First-principles data

[BEEF-vdW] MgBe3Po4 (P-43m): volume = 28.9 Å³/atom
[HSE06] Cs2AuH5 (I4mm), -1% biaxial strain in the (001) plane: volume = 23.3 Å³/atom